{"formula": "β′-Mg9Si5", "case": "In replacing Si (site 3 of 3), 1-in-10 replacement", "xc": "SevenNet-l3i5 (machine-learned potential)", "substitution energy [eV]": 0.2}
{"formula": "Cu2GeS3", "sg": "Imm2", "case": "Sb substituting for S (next to 3 Cu and 1 Ge), 1 in 15", "xc": "MS-PBEl", "remark": "doubtful: it includes the strain energy of another functional's geometry", "substitution energy [eV]": 1.7}
{"formula": "Ag1 Pt1 Y2", "sg": "P4/mmm", "case": "Al replacing Pt, 1-in-8 replacement", "xc": "DFT (r2SCAN)", "substitution energy [eV]": 1.7}
{"formula": "GeClBr", "sg": "Pmn21", "case": "Sb substituting for Ge, 1 in 8", "xc": "DFT (LDA)", "remark": "doubtful: it includes the strain energy of another functional's geometry", "substitution energy [eV]": 1.9}
{"formula": "Al1 B2 P3", "sg": "P63mc", "case": "Ge replacing B (site 2 of 2), 1-in-16 replacement", "xc": "DFT (r2SCAN)", "substitution energy [eV]": 1.7}
{"formula": "defect chalcopyrite CdAl2Se4", "sg": "I-4", "case": "Mg substituting for Al (site 1 of 2), 1 in 10", "xc": "DFT (LDA)", "substitution energy [eV]": 1.1}
{"formula": "Nb1 Se8 W3", "sg": "Pmm2", "case": "I replacing Se (site 2 of 4), 1-in-16 replacement", "xc": "SG4", "remark": "doubtful: it includes the strain energy of another functional's geometry", "substitution energy [eV]": 1.1}
{"formula": "antifluorite magnesium germanide", "case": "Mo replacing Mg, 1-in-32 replacement", "xc": "DFT (PBEsol)", "remark": "doubtful", "substitution energy [eV]": 2.7}